A two-dimensional structure of BiSbSeTe<sub>2</sub> was studied in DFT-PBEsol (remark: doubtful), where its ionization energy equals 5.39 eV. Within DFT-PBE, the (10-10) surface plane of ordered Ta<sub>0.5</sub>Nb<sub>0.5</sub>C (R-3m) (slab thickness = 5.5 Å) is found to have a work function of 4.15 eV. Within DFT-r2SCAN, a substitutional platinum impurity at the ruthenium site in RuGe (ruthenium germanide) (Pm-3m) (site fraction 1/16) (remark: doubtful) is found to have a net spin moment of the cell of 0.222 μB and a largest spin moment on one atom of 0.111 μB. Within DFT-r2SCAN, MnIrB2P2 (P1) is found to have a density of states within about 0.4 eV of the Fermi level of 0.243 states/eV per atom. The (100) surface plane of Sr<sub>4</sub>MgZnN<sub>4</sub> (strontium magnesium zinc nitride) (Cmmm) (slab thickness = 5.4 Å) was studied in PET-MAD-S 1.6+D3(BJ) (machine-learned potential), where its surface energy equals 0.66 J/m². GeSi<sub>4</sub>C (P3m1) (ε<sub>biaxial</sub> = -2%, strain plane (0001) in the ordered-cell basis) was studied in DFT-PBE, where its density of states within about 0.4 eV of the Fermi level equals 0.146 states/eV per atom. A neutral tellurium vacancy (site 3 of 3) in Nb<sub>2</sub>W<sub>2</sub>Se<sub>5</sub>Te<sub>3</sub> (P3m1) (36-atom cell, chemical potentials of the pure elements) was studied in PET-MAD-S 1.6 (machine-learned potential) (remark: doubtful: it includes the strain energy of another functional's geometry), where its formation energy equals 2.67 eV. The (001) surface plane of TlCl (thallium chloride) (Fm-3m) (slab thickness = 16.3 Å) was studied in LAK, where its ionization energy equals 5.83 eV.